With BEEF-vdW, we obtain for the (110) surface of CePdIn4 [Cmcm] (4.4 Å film) a DOS near E_F (about ±0.2 eV) of 2.668 states/eV per atom and a largest local spin magnetic moment μ_spin of 1.054 μB.
With PET-OMAD-S+D3(BJ) (machine-learned potential), we obtain for Bi5SbSe3Te6 [Cm] a bulk modulus of 44 GPa.
With MACE-MPA-0 (machine-learned potential), we obtain for a neutral Ge vacancy in CaRh2Ge2 [I4/mmm] (25-atom cell, from the pure elements) a formation enthalpy of 2.56 eV.
Calculations on a neutral Co-on-Cu antisite in CoCu2Al4 [R-3m] (28-atom cell, from the pure elements) with PET-OMat-S (machine-learned potential) yield a formation enthalpy of -0.30 eV.
Calculations on GdYSc2O6 [Pmn21, #31] with PBEsol+SOC yield a largest local spin magnetic moment μ_spin of 6.739 μB, a max. abs. orbital moment on a single atom of 0.017 μB and a mixing energy relative to GdScO3 and YScO3 in the Pnma structure of 0.262 meV atom⁻¹.
With HSE06 hybrid DFT, we obtain for a L1₂-ordered Pd3Ag(1 1 1) slab (film thickness 4.5 Å) (remark: doubtful: it includes the strain energy of another functional's geometry) a surface energy per unit area of 1.20 J/m².
With r2SCAN meta-GGA, we obtain for a Ge2C(1 1 0) slab [I41/amd, #141] (film thickness 11.0 Å) a nearest-neighbor distance averaged over all atoms of 1.961 Å, a film thickness measured between the outermost atomic centers of 9.812 Å and a minimum interatomic distance of 1.829 Å.
With PET-OMAD-S+D3(BJ) (machine-learned potential), we obtain for Ba2SrV2O8 [R-3m, #166] a bulk modulus of 85 GPa.